| Crystal | Space group | System | Method | Remark | Result |
|---|---|---|---|---|---|
| α-SnSe | Pnma | nanosheet, 1-layer slab | rev-vdW-DF2 | doubtful | electron effective mass 0.12 mₑ |
| Pd$_{7}$CuAs$_{2}$ | I4/mmm | (100)-oriented surface, t$_{film}$ = 5.9 Å | optB88-vdW | - | average DOS within approximately ±0.2 eV of the Fermi level 0.433 states/eV per atom |
| Nb$_{8}$Ni | I4/mmm | (100)-oriented surface, t$_{film}$ = 9.6 Å | BEEF-vdW | - | average DOS within approximately ±0.2 eV of the Fermi level 1.244 states/eV per atom |
| ordered Mg$_{0.2}$Hg$_{0.8}$Se$_{0.2}$Te$_{0.8}$ | Imm2 | neutral Hg vacancy defect (VHg) (site 4 of 4), 30-site supercell, all Δμ = 0 relative to the elemental phases | OFR2 | doubtful: it includes the strain energy of another functional's geometry | defect formation energy 1.99 eV |
| Ta6MoW4Co | Imm2 | - | r²SCAN | - | K$_{0}$ 249 GPa |
| Co$_{2}$AgCu | P3m1 | - | r²SCAN | - | cell length a 2.619 angstrom; unit-cell parameter c 25.66 angstrom |
| Mn3N2 | P4/mmm | - | r²SCAN | - | cell length a 2.955 angstrom; unit-cell parameter c 12.07 angstrom |
| Ti4FeRh | P4/mmm | (101) surface, 8.6 Å film | r2SCAN+rVV10 | - | average DOS within approximately ±0.2 eV of the Fermi level 0.787 states/eV per atom |
| Cu$_{3}$NiV$_{4}$O$_{14}$ | P1 | - | r²SCAN | - | crystallographic density D$_{x}$ 3.870 g cm⁻³; mean NN distance 1.735 angstrom; cell length a 5.506 angstrom; b-axis lattice constant 5.556 angstrom; unit-cell parameter c 10.12 angstrom; average distance between Cu and its 4 nearest neighbours 1.934 angstrom |
| BaAu$_{2}$GaAl | Cmme | - | optB88-vdW | - | average DOS within approximately ±0.4 eV of the Fermi level 0.552 states/eV per atom |
| Sr3In11 | C2/m | Tl substituting for In (10-fold site), 1 in 22 | r²SCAN | - | average DOS within approximately ±0.4 eV of the Fermi level 0.362 states/eV per atom |
| YCo$_{4}$Ga$_{8}$ | I4/mmm | neutral interstitial H atom (H$_{\mathrm{i}}$), calculated in a cell of 26 atoms | PBEsol | - | average DOS within approximately ±0.4 eV of the Fermi level 0.652 states/eV per atom |